First-principles data

Task: estimate the r²SCAN result for CoFe4B2P (I4/mcm, no. 140).
Answer: E_f -0.26 eV/atom